{"compound": "ZnCa2Sr", "space_group": "P4mm, No. 99", "method": "r²SCAN", "formation energy [eV per atom]": -0.10}